Simulation summary

HfNi4As2 (P42/mnm) | DFT (r2SCAN) | electron phonon coupling lambda 0.45 | three lowest branches share of lambda 15 % | superconducting temperature 0.60 K | superconducting temperature anisotropic 0.75 K | superconducting temperature by McMillan's formula 0.69 K | superconducting temperature by Allen and Dynes formula 0.71 K
GaIrTa (P-62m, hexagonal) | DFT (r2SCAN) | electron phonon coupling lambda 0.52 | three lowest branches share of lambda 28 % | superconducting temperature 1.3 K | superconducting temperature anisotropic 2.0 K | superconducting temperature by McMillan's formula 1.5 K | superconducting temperature by Allen and Dynes formula 1.5 K
CaNi4As3 (P4/mmm) | DFT (r2SCAN) | electron phonon coupling lambda 0.56 | three lowest branches share of lambda 40 % | superconducting temperature 1.5 K | superconducting temperature anisotropic 1.7 K | superconducting temperature by McMillan's formula 1.7 K | superconducting temperature by Allen and Dynes formula 1.8 K
Sc2RuSi2 (C2/m) | DFT (r2SCAN) | electron phonon coupling lambda 0.42 | three lowest branches share of lambda 21 % | superconducting temperature 0.55 K | superconducting temperature anisotropic 0.67 K | superconducting temperature by McMillan's formula 0.63 K | superconducting temperature by Allen and Dynes formula 0.64 K
L12 Pt3Zn (Pm-3m) | DFT (r2SCAN) | electron phonon coupling lambda 0.55 | three lowest branches share of lambda 42 % | superconducting temperature 1.4 K | superconducting temperature anisotropic 1.8 K | superconducting temperature by McMillan's formula 1.5 K | superconducting temperature by Allen and Dynes formula 1.6 K
Li8Pb3 (R-3m) | PBEsol + SOC | electron phonon coupling lambda 0.34 | three lowest branches share of lambda 25 % | superconducting temperature 0.00 K | superconducting temperature anisotropic 0.00 K | Sommerfeld coefficient with phonon enhancement 7.3 mJ/(K² mol of formula units) | states of both spins at Fermi level 0.21 per eV per atom
NiLa (Cmcm, orthorhombic) | DFT (r2SCAN) | electron phonon coupling lambda 0.74 | three lowest branches share of lambda 49 % | superconducting temperature 2.6 K | superconducting temperature anisotropic 2.7 K | superconducting temperature by McMillan's formula 2.8 K | superconducting temperature by Allen and Dynes formula 2.9 K
GaNiNd (Pnma, orthorhombic) | DFT (r2SCAN) | electron phonon coupling lambda 0.52 | three lowest branches share of lambda 22 % | superconducting temperature without 4f moments 1.1 K | superconducting temperature anisotropic without 4f moments 1.1 K | superconducting temperature by McMillan's formula without 4f moments 1.2 K | superconducting temperature by Allen and Dynes formula without 4f moments 1.2 K
Ti5Si3C (P63/mcm) | DFT (r2SCAN) | electron phonon coupling lambda 0.61 | three lowest branches share of lambda 43 % | superconducting temperature 3.0 K | superconducting temperature anisotropic 3.3 K | superconducting temperature by McMillan's formula 3.6 K | superconducting temperature by Allen and Dynes formula 3.7 K
Ta5As4 (I4/m, tetragonal) | DFT (r2SCAN) | electron phonon coupling lambda 0.31 | three lowest branches share of lambda 18 % | superconducting temperature 0.00 K | superconducting temperature anisotropic 0.00 K | Sommerfeld coefficient with phonon enhancement 8.2 mJ/(K² mol of formula units) | states of both spins at Fermi level 0.30 per eV per atom
Pt3Ta (Pmmn, orthorhombic) | PBEsol + SOC | electron phonon coupling lambda 0.37 | three lowest branches share of lambda 20 % | superconducting temperature 0.14 K | superconducting temperature anisotropic 0.16 K | superconducting temperature by McMillan's formula 0.16 K | superconducting temperature by Allen and Dynes formula 0.16 K
In7Pt3 (Im-3m, cubic) | DFT (r2SCAN) | electron phonon coupling lambda 0.25 | three lowest branches share of lambda 9 % | superconducting temperature 0.00 K | superconducting temperature anisotropic 0.00 K | Sommerfeld coefficient with phonon enhancement 6.3 mJ/(K² mol of formula units) | states of both spins at Fermi level 0.21 per eV per atom
CdPd2Sm2 (P4/mbm, tetragonal) | DFT (r2SCAN) | electron phonon coupling lambda 0.60 | three lowest branches share of lambda 17 % | superconducting temperature without 4f moments 1.5 K | superconducting temperature anisotropic without 4f moments 1.9 K | superconducting temperature by McMillan's formula without 4f moments 1.6 K | superconducting temperature by Allen and Dynes formula without 4f moments 1.7 K
Rh3SmC (Pm-3m, cubic) | DFT (r2SCAN) | electron phonon coupling lambda 0.19 | three lowest branches share of lambda 27 % | superconducting temperature without 4f moments 0.00 K | superconducting temperature anisotropic without 4f moments 0.00 K | Sommerfeld coefficient with phonon enhancement 1.7 mJ/(K² mol of formula units) | states of both spins at Fermi level 0.12 per eV per atom
Cu2LiP2 (I4/mmm, tetragonal) | DFT (r2SCAN) | electron phonon coupling lambda 0.22 | three lowest branches share of lambda 33 % | superconducting temperature 0.00 K | superconducting temperature anisotropic 0.00 K | Sommerfeld coefficient with phonon enhancement 2.7 mJ/(K² mol of formula units) | states of both spins at Fermi level 0.18 per eV per atom
CoMnCaGe2 (I-4m2, tetragonal) | DFT (PBEsol) | electron phonon coupling lambda (carriers by spin, minority) 0.15 | transport electron phonon coupling (carriers by spin, minority) 0.15
Al2Zr3 (P42/mnm, tetragonal) | DFT (r2SCAN) | electron phonon coupling lambda 0.98 | three lowest branches share of lambda 25 % | superconducting temperature 8.0 K | superconducting temperature anisotropic 9.3 K | superconducting temperature by McMillan's formula 8.3 K | superconducting temperature by Allen and Dynes formula 8.7 K
Ga2NiPr (Cmmm, orthorhombic) | DFT (r2SCAN) | electron phonon coupling lambda 0.64 | three lowest branches share of lambda 37 % | superconducting temperature without 4f moments 2.4 K | superconducting temperature anisotropic without 4f moments 3.1 K | superconducting temperature by McMillan's formula without 4f moments 2.7 K | superconducting temperature by Allen and Dynes formula without 4f moments 2.8 K
Hf (P63/mmc, hexagonal) | PBEsol + SOC | electron phonon coupling lambda 0.91 | three lowest branches share of lambda 28 % | superconducting temperature 5.7 K | superconducting temperature anisotropic 5.9 K | superconducting temperature by McMillan's formula 5.8 K | superconducting temperature by Allen and Dynes formula 6.0 K; vs measured: Hf (hcp, P63/mmc): electron–phonon coupling constant = 0.41 (by McMillan's formula, from Tc and Debye temperature with mu* = 0.17), superconducting temperature = 0.128 K
Al9Ni2Sr (P6/mmm, hexagonal) | DFT (r2SCAN) | electron phonon coupling lambda 0.34 | three lowest branches share of lambda 22 % | superconducting temperature 0.00 K | superconducting temperature anisotropic 0.00 K | Sommerfeld coefficient with phonon enhancement 11 mJ/(K² mol of formula units) | states of both spins at Fermi level 0.29 per eV per atom
GaAu2Mg (P63/mmc, hexagonal) | DFT (r2SCAN) | electron phonon coupling lambda 0.32 | three lowest branches share of lambda 21 % | superconducting temperature 0.00 K | superconducting temperature anisotropic 0.00 K | Sommerfeld coefficient with phonon enhancement 2.6 mJ/(K² mol of formula units) | states of both spins at Fermi level 0.21 per eV per atom
TiS (P63/mmc, hexagonal) | DFT (r2SCAN) | electron phonon coupling lambda 0.56 | three lowest branches share of lambda 59 % | superconducting temperature 2.7 K | superconducting temperature anisotropic 3.2 K | superconducting temperature by McMillan's formula 3.1 K | superconducting temperature by Allen and Dynes formula 3.2 K
TbPdAl (P-62m) | DFT (r2SCAN) | electron phonon coupling lambda 0.47 | three lowest branches share of lambda 24 % | superconducting temperature without 4f moments 0.64 K | superconducting temperature anisotropic without 4f moments 0.72 K | superconducting temperature by McMillan's formula without 4f moments 0.74 K | superconducting temperature by Allen and Dynes formula without 4f moments 0.76 K
Pd4Ca4Si3 (C2/c, monoclinic) | DFT (PBEsol) | electron phonon coupling lambda 0.37 | three lowest branches share of lambda 9 % | superconducting temperature 0.14 K | superconducting temperature anisotropic 0.17 K | superconducting temperature by McMillan's formula 0.17 K | superconducting temperature by Allen and Dynes formula 0.17 K
Ga4Ir4Sr3 (I-43m, cubic) | PBEsol + SOC | electron phonon coupling lambda 0.52 | three lowest branches share of lambda 17 % | superconducting temperature 1.0 K | superconducting temperature anisotropic 1.0 K | superconducting temperature by McMillan's formula 1.2 K | superconducting temperature by Allen and Dynes formula 1.2 K
CdPt2Ca2 (Immm, orthorhombic) | DFT (r2SCAN) | electron phonon coupling lambda 0.25 | three lowest branches share of lambda 35 % | superconducting temperature 0.00 K | superconducting temperature anisotropic 0.00 K | Sommerfeld coefficient with phonon enhancement 5.9 mJ/(K² mol of formula units) | states of both spins at Fermi level 0.40 per eV per atom
Fe4Ge (I4/m, tetragonal) | DFT (PBEsol) | electron phonon coupling lambda (carriers by spin, minority) 0.31 | transport electron phonon coupling (carriers by spin, minority) 0.31
Zr2ScN3 (Immm, orthorhombic) | DFT (r2SCAN) | electron phonon coupling lambda 0.53 | three lowest branches share of lambda 20 % | superconducting temperature 3.5 K | superconducting temperature anisotropic 3.9 K | superconducting temperature by McMillan's formula 4.0 K | superconducting temperature by Allen and Dynes formula 4.1 K
Zr4C3 (C2/m, monoclinic) | DFT (r2SCAN) | electron phonon coupling lambda 0.32 | three lowest branches share of lambda 17 % | superconducting temperature 0.00 K | superconducting temperature anisotropic 0.11 K | Sommerfeld coefficient with phonon enhancement 6.8 mJ/(K² mol of formula units) | states of both spins at Fermi level 0.31 per eV per atom
Zr3AlN (Cmcm) | DFT (r2SCAN) | electron phonon coupling lambda 0.37 | three lowest branches share of lambda 17 % | superconducting temperature 0.23 K | superconducting temperature anisotropic 0.24 K | superconducting temperature by McMillan's formula 0.26 K | superconducting temperature by Allen and Dynes formula 0.26 K
CsCl-type TlY (Pm-3m, cubic) | DFT (r2SCAN) | electron phonon coupling lambda 0.34 | three lowest branches share of lambda 65 % | superconducting temperature 0.00 K | superconducting temperature anisotropic 0.28 K | Sommerfeld coefficient with phonon enhancement 4.2 mJ/(K² mol of formula units) | states of both spins at Fermi level 0.67 per eV per atom
pyrite-type PdSb2 | PBEsol + SOC | electron phonon coupling lambda 0.29 | three lowest branches share of lambda 24 % | superconducting temperature 0.00 K | superconducting temperature anisotropic 0.00 K | Sommerfeld coefficient with phonon enhancement 2.7 mJ/(K² mol of formula units) | states of both spins at Fermi level 0.30 per eV per atom; vs measured: superconducting temperature = 1.25 K